* TaNbCN (R3m, no. 160), (11-20) surface plane, 6.3 Å thick film: PBE (remark: doubtful: it includes the strain energy of another functional's geometry) specific surface energy 2.81 J/m^2